Simulation summary

crystal; symmetry; case; functional; remark; result
Ag2MgSnS4; I-4; electrons in the conduction band; r²SCAN + spin-orbit coupling; -; "thermoelectric power at 600 K and a carrier density of 1e+18 cm⁻³ -388 uV/K; thermoelectric power at 600 K and a carrier density of 1e+19 cm⁻³ -200 uV/K; thermoelectric power at 600 K and a carrier density of 1e+20 cm⁻³ -68 uV/K"
jadeite (NaAlSi2O6); C2/c; p-type conduction; r²SCAN + spin-orbit coupling; The holes are so heavy that they may hop rather than move in bands, which the calculation assumes; "thermoelectric power at 600 K and a carrier density of 1e+18 cm⁻³ 845 uV/K; thermoelectric power at 600 K and a carrier density of 1e+19 cm⁻³ 647 uV/K; thermoelectric power at 600 K and a carrier density of 1e+20 cm⁻³ 450 uV/K; thermoelectric power at 600 K and a carrier density of 1e+21 cm⁻³ 258 uV/K"
chalcopyrite NaPN2; -; p-type conduction; HSE06 + spin-orbit coupling; -; "thermoelectric power at 600 K and a carrier density of 1e+18 cm⁻³ 850 uV/K; thermoelectric power at 600 K and a carrier density of 1e+19 cm⁻³ 652 uV/K; thermoelectric power at 600 K and a carrier density of 1e+20 cm⁻³ 454 uV/K; thermoelectric power at 600 K and a carrier density of 1e+21 cm⁻³ 257 uV/K"
thallium(I) tetrachloroaluminate (TlAlCl4); Pnma; p-type conduction; HSE06 + spin-orbit coupling; -; "thermoelectric power at 600 K and a carrier density of 1e+18 cm⁻³ 715 uV/K; thermoelectric power at 600 K and a carrier density of 1e+19 cm⁻³ 517 uV/K; thermoelectric power at 600 K and a carrier density of 1e+20 cm⁻³ 319 uV/K; thermoelectric power at 600 K and a carrier density of 1e+21 cm⁻³ 128 uV/K"
tetragonal BiOI; P4/nmm; holes; HSE06 + spin-orbit coupling; -; "thermoelectric power at 600 K and a carrier density of 1e+18 cm⁻³ 767 uV/K; thermoelectric power at 600 K and a carrier density of 1e+19 cm⁻³ 569 uV/K; thermoelectric power at 600 K and a carrier density of 1e+20 cm⁻³ 372 uV/K; thermoelectric power at 600 K and a carrier density of 1e+21 cm⁻³ 182 uV/K"
ZnPd2PtO6; Cmmm; electrons; r²SCAN + spin-orbit coupling; The undoped crystal's own electrons and holes change the coefficient by 10 μV/K or more up to 10²⁰ per cm³ at 300 K, up to 10²¹ at 600 K and up to 10²¹ at 900 K, and the second set's often at heavier doping and lower temperature too. Those values, of which some even have their sign reversed, hang on the overlap, and on giving electrons and holes the same relaxation time. r2SCAN can close a real gap. HSE06 gives these bands a gap of 0.11 eV; "thermoelectric power at 600 K and a carrier density of 1e+18 cm⁻³ 77 uV/K; thermoelectric power at 600 K and a carrier density of 1e+19 cm⁻³ 75 uV/K; thermoelectric power at 600 K and a carrier density of 1e+20 cm⁻³ 53 uV/K; thermoelectric power at 600 K and a carrier density of 1e+21 cm⁻³ -100 uV/K"
MgSnTeO6; P321; holes; r²SCAN + spin-orbit coupling; The holes are so heavy that they may hop rather than move in bands, which the calculation assumes; "thermoelectric power at 600 K and a carrier density of 1e+18 cm⁻³ 848 uV/K; thermoelectric power at 600 K and a carrier density of 1e+19 cm⁻³ 649 uV/K; thermoelectric power at 600 K and a carrier density of 1e+20 cm⁻³ 450 uV/K; thermoelectric power at 600 K and a carrier density of 1e+21 cm⁻³ 250 uV/K"
silver metagermanate (Ag2GeO3); P2_12_12_1; p-type conduction; r²SCAN + spin-orbit coupling; The undoped crystal's own electrons and holes change the coefficient by 10 μV/K or more up to 10¹⁹ per cm³ at 600 K and up to 10²⁰ at 900 K, and the second set's often at heavier doping and lower temperature too. Those values, of which some even have their sign reversed, hang on the gap, and on giving electrons and holes the same relaxation time. r2SCAN usually makes a gap too narrow. HSE06 gives these bands a gap of 1.29 eV; "thermoelectric power at 600 K and a carrier density of 1e+18 cm⁻³ -247 uV/K; thermoelectric power at 600 K and a carrier density of 1e+19 cm⁻³ 286 uV/K; thermoelectric power at 600 K and a carrier density of 1e+20 cm⁻³ 311 uV/K; thermoelectric power at 600 K and a carrier density of 1e+21 cm⁻³ 139 uV/K"
indium(I) tetrafluoroborate (InBF4); Pmn2_1; p-type conduction; r²SCAN + spin-orbit coupling; -; "thermoelectric power at 600 K and a carrier density of 1e+18 cm⁻³ 810 uV/K; thermoelectric power at 600 K and a carrier density of 1e+19 cm⁻³ 612 uV/K; thermoelectric power at 600 K and a carrier density of 1e+20 cm⁻³ 414 uV/K; thermoelectric power at 600 K and a carrier density of 1e+21 cm⁻³ 217 uV/K"
Ba3SrO4; Pm-3m; p-type conduction; r²SCAN + spin-orbit coupling; -; "thermoelectric power at 600 K and a carrier density of 1e+18 cm⁻³ 752 uV/K; thermoelectric power at 600 K and a carrier density of 1e+19 cm⁻³ 554 uV/K; thermoelectric power at 600 K and a carrier density of 1e+20 cm⁻³ 360 uV/K; thermoelectric power at 600 K and a carrier density of 1e+21 cm⁻³ 183 uV/K"
Mg3PN; P4/mbm; p-type conduction; r²SCAN + spin-orbit coupling; -; "thermoelectric power at 600 K and a carrier density of 1e+18 cm⁻³ 586 uV/K; thermoelectric power at 600 K and a carrier density of 1e+19 cm⁻³ 389 uV/K; thermoelectric power at 600 K and a carrier density of 1e+20 cm⁻³ 202 uV/K; thermoelectric power at 600 K and a carrier density of 1e+21 cm⁻³ 83 uV/K"
scandium oxysulphide (Sc2O2S); P6_3/mmc; electrons in the conduction band; r²SCAN + spin-orbit coupling; -; "thermoelectric power at 600 K and a carrier density of 1e+18 cm⁻³ -620 uV/K; thermoelectric power at 600 K and a carrier density of 1e+19 cm⁻³ -422 uV/K; thermoelectric power at 600 K and a carrier density of 1e+20 cm⁻³ -230 uV/K; thermoelectric power at 600 K and a carrier density of 1e+21 cm⁻³ -78 uV/K"
Cu6TaNbS8; P-4m2; p-type conduction; r²SCAN + spin-orbit coupling; -; "thermoelectric power at 600 K and a carrier density of 1e+18 cm⁻³ 693 uV/K; thermoelectric power at 600 K and a carrier density of 1e+19 cm⁻³ 495 uV/K; thermoelectric power at 600 K and a carrier density of 1e+20 cm⁻³ 302 uV/K; thermoelectric power at 600 K and a carrier density of 1e+21 cm⁻³ 129 uV/K"
barium metaniobate (BaNb2O6); Pbam; electrons in the conduction band; HSE06 + spin-orbit coupling; -; "thermoelectric power at 600 K and a carrier density of 1e+18 cm⁻³ -680 uV/K; thermoelectric power at 600 K and a carrier density of 1e+19 cm⁻³ -482 uV/K; thermoelectric power at 600 K and a carrier density of 1e+20 cm⁻³ -290 uV/K; thermoelectric power at 600 K and a carrier density of 1e+21 cm⁻³ -134 uV/K"
calcium cyanate (CaC2O2N2); R3c; electrons in the conduction band; r²SCAN + spin-orbit coupling; -; "thermoelectric power at 600 K and a carrier density of 1e+18 cm⁻³ -774 uV/K; thermoelectric power at 600 K and a carrier density of 1e+19 cm⁻³ -575 uV/K; thermoelectric power at 600 K and a carrier density of 1e+20 cm⁻³ -376 uV/K; thermoelectric power at 600 K and a carrier density of 1e+21 cm⁻³ -173 uV/K"
beryllium diphosphide (BeP2); P4_12_12; electrons in the conduction band; HSE06 + spin-orbit coupling; -; "thermoelectric power at 600 K and a carrier density of 1e+18 cm⁻³ -618 uV/K; thermoelectric power at 600 K and a carrier density of 1e+19 cm⁻³ -420 uV/K; thermoelectric power at 600 K and a carrier density of 1e+20 cm⁻³ -224 uV/K; thermoelectric power at 600 K and a carrier density of 1e+21 cm⁻³ -70 uV/K"